According to HSE06, a (100)-oriented tetragonal LaPt3Sb surface in I4mm (film thickness 10.4 Å) has a theoretical band gap of 0.00 eV.

At the PBEsol level, a (100)-oriented monoclinic PtPd2Ag6 surface in C2/m (film thickness 16.9 Å) shows a work function of 4.48 eV.

According to HSE06, a neutral Cu vacancy (next to 4 Al and 8 Pt) in tetragonal Pt3Cu2Al3 in P4mm (32-atom simulation cell, with respect to the elemental phases) (remark: doubtful: it includes the strain energy of another functional's geometry) has a formation energy of 0.76 eV.

According to PBEsol, Pb3GeSn8S8Te2Se2 in Cm (remark: doubtful: the cell and its end members may not have kept one structure) has an energy of mixing from Pb2Sn4S4TeSe and Ge2Sn4S4TeSe in the Cm structure of 1.863 meV/atom.

According to HSE06, Fe2Sb2SeS in P-1 has a formation energy of 0.00 eV per atom.

According to WC, a thin (110)-oriented layer of HgTl (thickness ≈ 11 Å, Zn substituted for the outermost Hg) has a theoretical band gap of 0.00 eV.

At the HLE16 level, a (100)-oriented tetragonal Zr2N2O surface in I4/mmm (film thickness 10.0 Å) shows an ionization energy of 5.67 eV.

At the HSE06 level, a (100)-oriented tetragonal YbRu2Ge2 surface in I4/mmm (film thickness 10.5 Å) shows a theoretical band gap of 0.00 eV.

According to r2SCAN, a (110)-oriented orthorhombic NbPtSi surface in Pnma (film thickness 6.6 Å) has a work function of 4.41 eV.

According to rVV10, a (110)-oriented tetragonal CoPdNi2 surface in P4/mmm (film thickness 9.1 Å) has a magnetic moment of 0.87 μB per atom.

At the MS-PBEl level, a (100)-oriented monoclinic Ru4Ni3 surface in C2/m (film thickness 8.5 Å) shows a theoretical band gap of 0.00 eV.

According to HSE06, trigonal CaLa2Te3 in P-3m1 (remark: doubtful: it includes the strain energy of another functional's geometry) has a formation energy of -1.81 eV per atom.

At the PET-OMAD-S (machine-learned potential) level, monoclinic Sn6Se4S in C2 shows a formation energy of -0.33 eV per atom.

At the PBEsol level, Mg substituting for Ti (6-fold site) in TiO in P-62m (1 in 18) shows a substitution energy of 0.91 eV.

At the HSE06 level, cubic Co2GaGe in Fm-3m (remark: doubtful: it includes the strain energy of another functional's geometry) shows a formation energy of -0.08 eV per atom.

At the rev-vdW-DF2 level, Se incorporated on the Sb sublattice (site 2 of 2) in monoclinic GaAlPSb in Pm (substitution level 1/8) (remark: doubtful: it includes the strain energy of another functional's geometry) shows a substitution energy of -0.23 eV.